{"compound": "BiSb₅Te₉", "space_group": "Cm", "system": "two-dimensional (2D) nanosheet, 2 layers", "method": "PBE+D3(BJ)", "electron affinity (EA) [eV]": 4.31}